First-principles data

r2SCAN gives orthorhombic Fe2CuGe2 in Pmma, no. 51 a shear modulus of 73 GPa and a Young's modulus of 181 GPa.
RPBE gives the orthorhombic CaNi2Hg(100) surface in Pmma, no. 51 (remark: relaxed again to a volume 8% larger than its try's) an adsorption energy of CO by RPBE of -1.89 eV.
r2SCAN predicts that a neutral O vacancy defect in monticellite (CaMgSiO4) has a change of the net moment by a vacancy of 0.00 μB.
r2SCAN+U gives spinel CdCr2O4 in Fd-3m a largest atomic moment of 2.49 μB, a magnetisation of 0.87 T and a lead of parallel spins over the best other order of 2 meV per magnetic atom.
HSE06 gives monoclinic Hg2NpO4 in C2/c, no. 15 a calculated band gap of 3.35 eV.
r2SCAN gives the orthorhombic MoCoB(013) surface in Pnma, no. 62 (no spin) a work function of 4.61 eV.
revTPSS predicts that tetragonal Zr2TaCo2 in I4/mmm, no. 139 has a largest atomic moment of 1.10 μB, a magnetisation of 0.00 T, a size of the spin polarisation at Fermi level of 0.00 % and a lead of parallel spins over the best other order of -13 meV per magnetic atom.
r2SCAN, against HSE06's band edges gives Mg-site Li in tetragonal ordered Mg0.25Zn0.75Se in I-42m, no. 121 a defect's acceptor level, above the valence-band top of 0.40 eV and a defect's deepest level, from the nearer band edge of 0.40 eV.
r2SCAN+rVV10 predicts that orthorhombic SrEu2Zn in Cmcm, no. 63 has a mean surface energy of the equilibrium shape of 0.627 J/m², a share of the equilibrium shape on its main form of face of 21 %, a flatness of the equilibrium shape of 1.08, an elongation of the equilibrium shape of 1.02, a sphericity of the equilibrium shape of 0.96 and a formation energy of a 5 nm particle of 0.078 eV per atom.
r2SCAN predicts that the orthorhombic Hf2Ga2Al(101) surface in Fdd2, no. 43 has a surface energy of 1.91 J/m2.
RPBE predicts that the (10-14) surface of BaInSn in P63/mmc (slab: large) has an adsorption energy of O by RPBE of -0.76 eV.
r2SCAN+rVV10 predicts that the monoclinic N2S3O5(30-2) surface in P2_1/c, no. 14 has a surface energy of 0.18 J/m2.
r2SCAN+D4 predicts that monoclinic CdC4N2H14Br4 in P2_1/c, no. 14 has a shear modulus of 8 GPa and a Young's modulus of 21 GPa.
r2SCAN predicts that GaAl7O12 in R-3 has a shear modulus of 155 GPa and a Young's modulus of 386 GPa.
r2SCAN+rVV10 gives triclinic Ag16Cd7Ge8IrTe8Se24 in P1, no. 1 a density of 6.00 g/cm³, an energy above competing phases of 80 meV/atom, a cohesive energy of 3.14 eV/atom and a states at Fermi level of 0.00 per eV per atom.
HSE06 gives cubic Sr3CdO4 in Pm-3m, no. 221 a calculated band gap of 1.85 eV.